First-principles data

BaCdO₂ (P4/mmm) by HISS (remark: doubtful) => calculated band gap 0.98 eV
Li₂NbVS₄ (P6̄m2) by HSE06 (remark: doubtful: it includes the strain energy of another functional's geometry) => formation energy from the elements -1.37 eV/atom
In₂BiSb (P2₁/m), -0.75% biaxial strain in the (100) plane by MACE-MPA-0 (machine-learned potential) => atomic volume 31.4 A^3/atom
MgY₂SiSe₆ (R3̄) by vdW-DF-cx => calculated band gap 0.72 eV
ScInTe₂ (R3̄m) by SG4 => formation energy from the elements -0.81 eV/atom
VB₃ (R3̄m) by HSE06 => calculated band gap 0.00 eV
In₄BP₂As₃ (R3m) by HSE06 (remark: doubtful: it includes the strain energy of another functional's geometry) => formation energy from the elements -0.10 eV/atom
Sc₂GeSe₄ (P1̄) by optPBE-vdW (remark: doubtful: it includes the strain energy of another functional's geometry) => relative energy E_rel (reference: C2/m ordering) 12.03 meV per atom
Cd₂GeSiN₄ (I4̄) by PET-OMAD-S (machine-learned potential) => formation energy from the elements -0.39 eV/atom
HfSeS (P3̄m1) by rev-vdW-DF2 => atomic volume 23.4 A^3/atom
CdAlInS2Te2 (C2) by r2SCAN => ρ 4.586 g/cm^3, mean nearest-neighbor separation 2.446 angstrom, unit-cell parameter a 8.423 angstrom, lattice constant b 11.04 angstrom, cell length c 6.056 angstrom, lattice parameter β (conventional cell) 132.5 °
Mo4Rh8Co3Ni (Cm), +1% biaxial strain in the (010) plane by MACE-MPA-0 (machine-learned potential) => strain-induced change in total energy 4.294 meV per atom, mean in-plane stress σ∥ (positive = tensile) 4.927 GPa